[r2SCAN meta-GGA] YInSiGeO7 in P1: frequency of the highest optical mode at Γ in the computed cell = 1007 1/cm, E_mix (ref. YInGe2O7 and YInSi2O7, both C2) = 5.937 meV atom⁻¹
[r2SCAN meta-GGA] Ni2Si3 in P63/mmc: average DOS within approximately ±0.2 eV of the Fermi level = 0.265 states/eV per atom
[PET-OMAD-S (machine-learned potential)] MgZrPtAg in F-43m: bulk modulus K = 126 GPa
[PET-MAD-S 1.6+D3(BJ) (machine-learned potential)] InSe (indium(II) selenide) in C2/m, -0.75% biaxial strain in the (100) plane (remark: doubtful: it relaxed to a cell whose proportions differ from the given one's by over 8%): strain energy = 0.602 meV atom⁻¹, avg. in-plane stress (+ = tension) = -0.453 GPa
[PET-OMat-S (machine-learned potential)] Y2SnSe in R-3m: second-order elastic constant C44 = 48.11 GPa, ν (Hill average) = 0.300, polycrystalline P-wave velocity = 4.073 km s⁻¹, polycrystalline transverse sound velocity = 2.177 km s⁻¹, θ_D^el = 240.3 K
[PET-OMAD-S (machine-learned potential)] Sc6LiCd2Ga3 in Immm: average volume per atom = 19 Å³ per atom
[HSE06 hybrid DFT] HfZr2VN4 in Pmmm: average DOS within approximately ±0.2 eV of the Fermi level = 0.179 states/eV per atom, degree of spin polarisation around E_F = -15.57 %, maximum atom-resolved spin moment = 2.057 μB
[PET-MAD-S 1.6 (machine-learned potential)] InAl6P6As in R3m: heat of formation = -0.7 eV/atom
[r2SCAN meta-GGA] ZrO2 in P42/nmc: frequency of the highest optical mode at Γ in the computed cell = 702.5 1/cm
[mBEEF] NbMo2 in Fd-3m: average DOS within approximately ±0.2 eV of the Fermi level = 1.185 states/eV per atom
[r2SCAN-L] TiNbIn2 in P4/mmm (remark: doubtful: it includes the strain energy of another functional's geometry): heat of formation = -0.1 eV/atom
[BLYP] Cs3Ag3P2 in R-3m (remark: doubtful: it relaxed to a cell whose proportions differ from the given one's by over 8%): electron effective mass m* = 0.33 mₑ
[PET-MAD-S 1.6+D3(BJ) (machine-learned potential)] RbAgCdTe2 in I-4m2 (remark: without LO-TO splitting): highest-frequency Γ mode without LO–TO splitting = 146 1/cm
[SevenNet-0 (machine-learned potential)] VIrRh in P63/mmc (remark: without LO-TO splitting): highest-frequency Γ mode without LO–TO splitting = 201 1/cm
[rMS-RPBEl] Sr2ZrTiO6 in C2/m: average volume per atom = 13 Å³ per atom
[HSE06 hybrid DFT] Ag2CuGaF6 in C2/m (remark: doubtful: it relaxed to a cell whose proportions differ from the given one's by over 8%; without LO-TO splitting): highest-frequency Γ mode without LO–TO splitting = 578 1/cm